Ag3Au2 in I4/mmm by r2SCAN+rVV10 => degree of current spin polarization (negative when minority-spin dominated) 0.00 %, rms Fermi velocity 13.24 10⁵ m/s, lowest intraband plasma frequency over all polarization directions 7.82 eV, ρ × λ 9.6 10⁻¹⁶ Ω m², best-axis ρλ product 8.9 10⁻¹⁶ Ω m², ρ × λ (worst-case axis) 11.6 10⁻¹⁶ Ω m²
Zr2Ti2Nb5Pb in P4/mmm by PBEsol => shear modulus G 28 GPa, Young modulus 80 GPa
GeTe3 in R-3m by vdW-DF3-opt2 => V/N 28.8 Å³ per atom
SeO2 in P2_12_12_1, (100) facet by r2SCAN+rVV10 => surface energy per unit area 0.31 J/m²
cinnabar HgTe in P3121, temperature: 300, bands: hse06, carriers: holes, doping: 19 by strained cells' levels (r2SCAN, without spin-orbit coupling) => hole deformation potential Ξh 2.1 eV
W7N in Amm2, spin-orbit: if heavy by Eliashberg theory (on r2SCAN's linear response, with PBEsol's spin-orbit correction) => intrinsic coherence length ξ0 (r²SCAN, SOC-corrected where applicable) 232 nm, superconducting gap variation over the Fermi surface 133 %, λ⟨ω²⟩ (r2SCAN, with any SOC correction) 377 meV²
SnIF in P2_1 by r2SCAN => V/N 29.2 Å³ per atom
CuAuO2 in P21/c by r2SCAN+U => net spin moment 0.00 μ_B/atom
Ga2GeSe in P-3m1 by HSE06 => formation energy -0.22 eV atom⁻¹
LaN in I4mm by r2SCAN => shear modulus G 53 GPa
Cs3In5Cl12 in Im-3m by r2SCAN+rVV10 => formation energy -1.57 eV atom⁻¹
SnIrO4 in Cmmm by r2SCAN => bulk modulus 235 GPa
TlMgGa4O8 in F-43m by r2SCAN => degree of current spin polarization (negative when minority-spin dominated) 0.00 %, lowest intraband plasma frequency over all polarization directions 2.20 eV, free-carrier plasma frequency along the direction where it is highest 2.20 eV, ρ × λ 41.1 10⁻¹⁶ Ω m², best-axis ρλ product 41.1 10⁻¹⁶ Ω m², ρ × λ (worst-case axis) 41.1 10⁻¹⁶ Ω m²
K2Se5 in P2_12_12_1 by r2SCAN+rVV10 => net spin moment 0.00 μ_B/atom
Sc4GaGe3O4 in P-42m by r2SCAN => phonon-limited electrical resistivity at 300 K in the lowest-resistivity direction 13.07 micro-ohm cm
Fe2RuTe3Se3 in Pmn2_1 by r2SCAN+rVV10 => V/N 19.3 Å³ per atom